DFT results

[rev-vdW-DF2] CH3CH2CH2 adsorbed on the Rh (211) facet: closest C(ads)–Rh(surf) contact = 2.10 angstrom, closest H(ads)–Rh(surf) contact = 1.89 angstrom, r(C–H) within the adsorbate = 1.17 angstrom, max. C-C bond length (adsorbate) = 1.53 angstrom